Simulation summary

HfFeCo4 (F-43m), neutral H_i, 24-atom supercell, elemental reference states by DFT (LDA) (remark: doubtful: it includes the strain energy of another functional's geometry) => E_form -0.38 eV